DFT results

ωB97M-V//ωB97X-D3(BJ) run on gaseous MnCp(CO)(CNMe), name: carbonyl(cyclopentadienyl)(methyl isocyanide)manganese (remark: the singlet is spin-contaminated, so the true gap may differ much; a ground state's spin is unsure) finished: electronic energy of the singlet relative to the triplet = 0.34 eV